transition-state theory on optB88-vdW//r2SCAN+rVV10 predicts that MoO2Cl2 adsorbed on a full inhibitor layer of (dimethylamino)trimethylsilane (bound by SiMe3(NMe2) + H* → SiC3H9* + C2H7N; 2.5 per nm²), less one molecule per cell, on a-HfO2 with an OH site density of 6.7 sites/nm² (1.19 nm² surface unit cell, gas-phase pressure of 10 Pa) (remark: not checked against measurements; one patch of a glass that a learned potential made; with estimated vibrations) has a log10 of the equilibrium site occupancy (fraction of sites) by the intact molecule at 400 °C, neglecting reactions of -3.7.
transition-state theory on r2SCAN+rVV10 predicts that HfCl4 adsorbed on a full inhibitor layer of trimethoxy(propyl)silane (bound by Si(nPr)(OMe)3 → SiC5H13O2* + CH2O* + ½ H2; 2.0 per nm²), less one molecule per cell, on clean W(110) (1.48 nm² surface unit cell, gas-phase pressure of 10 Pa) (remark: not checked against measurements; the reference layer relaxed to a lower form; with estimated vibrations) has a log10 of the equilibrium site occupancy (fraction of sites) by the intact molecule at 250 °C, neglecting reactions of 0.0.
transition-state theory on r2SCAN+rVV10 gives bis(ethylcyclopentadienyl)ruthenium adsorbed on a full inhibitor layer of iodoethane (bound by EtI → C2H4* + I* + ½ H2; 2.5 per nm²) on bare Ru(0001) (1.57 nm² cell, gas at 10 Pa) (remark: not checked against measurements; with estimated vibrations) a log10 of the equilibrium site occupancy (fraction of sites) by the intact molecule at 250 °C, neglecting reactions of -5.7.
transition-state theory on HSE06-D3(BJ)//r2SCAN+rVV10 predicts that bis(ethylcyclopentadienyl)ruthenium adsorbed on a full inhibitor layer of benzoic acid (bound by PhCOOH + NH2* → C7H5O2* + NH3; 4.3 per nm²) on NH2/NH-terminated amorphous Si3N4 (4.3 NH2/nm², 4.3 NH/nm²) (1.16 nm² surface unit cell, gas-phase pressure of 10 Pa) (remark: not checked against measurements; one patch of a glass that a learned potential made; the slab has a lower form; with estimated vibrations) has a log10 of the equilibrium site occupancy (fraction of sites) by the intact molecule at 250 °C, neglecting reactions of -8.0.
transition-state theory on optB88-vdW//r2SCAN+rVV10 predicts that 3-hexyne adsorbed on OH-terminated wz-CoO(0001), 5.7 bridge-bonded OH per nm², a model for cobalt's native oxide (1.40 nm² surface unit cell, gas-phase pressure of 10 Pa) (remark: not checked against measurements; this method nearly closes the oxide's gap) has a log10 of the equilibrium site occupancy (fraction of sites) by the intact molecule at 250 °C, neglecting reactions of -6.1.
transition-state theory on optB88-vdW//r2SCAN+rVV10 gives MoO2Cl2 adsorbed on a full inhibitor layer of butylphosphonic acid (bound by BuPO3H2 + OH* → PC4H10O3* + H2O; 5.4 per nm²), less one molecule per cell, on a-Al2O3 with an OH site density of 7.2 sites/nm² (1.11 nm² surface unit cell, gas-phase pressure of 10 Pa) (remark: not checked against measurements; one patch of a glass that a learned potential made; the reference layer relaxed to a lower form; the slab has a lower form; with estimated vibrations) a log10 of the equilibrium site occupancy (fraction of sites) by the intact molecule at 400 °C, neglecting reactions of -5.8.
transition-state theory on rev-vdW-DF2//r2SCAN+rVV10 gives MoO2Cl2 adsorbed on a full inhibitor layer of acetic acid (bound by AcOH + OH* → C2H3O2* + H2O; 3.9 per nm²), less one molecule per cell, on a-Ta2O5 with an OH site density of 4.7 sites/nm² (1.27 nm² surface unit cell, gas-phase pressure of 10 Pa) (remark: not checked against measurements; one patch of a glass that a learned potential made; the slab has a lower form; with estimated vibrations) a log10 of the equilibrium site occupancy (fraction of sites) by the intact molecule at 400 °C, neglecting reactions of -3.9.
transition-state theory on r2SCAN+rVV10 gives acetylacetone (enol) adsorbed on Cu2O(100) with a bridging OH density of 5.6 nm⁻², as a model of the native oxide on Cu (1.43 nm² surface unit cell, gas-phase pressure of 10 Pa) (remark: not checked against measurements) a log10 of the equilibrium site occupancy (fraction of sites) by the intact molecule at 250 °C, neglecting reactions of -5.7.
transition-state theory on optB88-vdW//r2SCAN+rVV10 gives MoCl5 adsorbed on Si-CH3-terminated amorphous SiO2 (4.1 groups per nm²) (1.45 nm² surface unit cell, gas-phase pressure of 10 Pa) (remark: not checked against measurements; one patch of a glass that a learned potential made; the slab may have a lower form) a log10 of the equilibrium site occupancy (fraction of sites) by the intact molecule at 250 °C, neglecting reactions of -6.8.
transition-state theory on r2SCAN+rVV10 predicts that ethanol adsorbed on bare C54-TiSi2(001) (1.57 nm² cell, gas at 10 Pa) (remark: not checked against measurements; the slab has a lower form) has a log10 of the equilibrium site occupancy (fraction of sites) by the intact molecule at 250 °C, neglecting reactions of -0.9.
transition-state theory on optB88-vdW//r2SCAN+rVV10 predicts that (diisopropylamino)silane adsorbed on a full inhibitor layer of butanethiol (bound by BuSH → C4H9S* + ½ H2; 6.1 per nm²), less one molecule per cell, on clean Cu(111) (1.48 nm² surface unit cell, gas-phase pressure of 10 Pa) (remark: not checked against measurements; with estimated vibrations) has a log10 of the equilibrium site occupancy (fraction of sites) by the intact molecule at 250 °C, neglecting reactions of -7.3.
transition-state theory on r2SCAN+rVV10 predicts that Hf(NO3)4 adsorbed on TiN(111), with a full layer of O in the places of the next N, and H on one O in three (0.93 nm² cell, gas at 10 Pa) (remark: not checked against measurements; includes a rearrangement of the surface) has a log10 of the equilibrium site occupancy (fraction of sites) by the intact molecule at 250 °C, neglecting reactions of 0.0.
transition-state theory on HSE06-D3(BJ)//r2SCAN+rVV10 predicts that bis(2,4-dimethylpentadienyl)ruthenium adsorbed on amorphous WO3 with 4.1 × 10¹⁴ OH/cm² (model of W native oxide) (1.46 nm² surface unit cell, gas-phase pressure of 10 Pa) (remark: not checked against measurements; one patch of a glass that a learned potential made) has a log10 of the equilibrium site occupancy (fraction of sites) by the intact molecule at 250 °C, neglecting reactions of -3.2.
transition-state theory on optB88-vdW//r2SCAN+rVV10 predicts that tricarbonyl(trimethylenemethane)ruthenium adsorbed on a full inhibitor layer of aniline (bound by aniline → C6H6N* + ½ H2; 2.6 per nm²) on clean Mo(110) (1.54 nm² surface unit cell, gas-phase pressure of 10 Pa) (remark: not checked against measurements; with estimated vibrations) has a log10 of the equilibrium site occupancy (fraction of sites) by the intact molecule at 250 °C, neglecting reactions of -8.7.
transition-state theory on rev-vdW-DF2//r2SCAN+rVV10 predicts that tricarbonyl(trimethylenemethane)ruthenium adsorbed on a full inhibitor layer of aniline (bound by aniline → C6H6N* + ½ H2; 2.0 per nm²), less one molecule per cell, on clean Co(0001) (1.47 nm² surface unit cell, gas-phase pressure of 10 Pa) (remark: not checked against measurements; with estimated vibrations) has a log10 of the equilibrium site occupancy (fraction of sites) by the intact molecule at 250 °C, neglecting reactions of -7.4.
transition-state theory on ωB97M-V//r2SCAN+rVV10 gives H2 adsorbed on a full inhibitor layer of aniline (bound by aniline + OH* → C6H6N* + H2O; 2.3 per nm²) on hydroxylated monoclinic ZrO2(-111) with 4.5 bridging OH nm⁻² (1.33 nm² surface unit cell, gas-phase pressure of 10 Pa) (remark: r2SCAN+rVV10 missed its lab check on layers' densities and losses) a log10 of the equilibrium site occupancy (fraction of sites) by the intact molecule at 250 °C, neglecting reactions of -7.7.
transition-state theory on rev-vdW-DF2//r2SCAN+rVV10 predicts that bis(dimethylamino)dimethylsilane adsorbed on amorphous TiO2 with 4.1 OH per nm² (1.46 nm² cell, gas at 10 Pa) (remark: not checked against measurements; one patch of a glass that a learned potential made) has a log10 of the equilibrium site occupancy (fraction of sites) by the intact molecule at 250 °C, neglecting reactions of -6.9.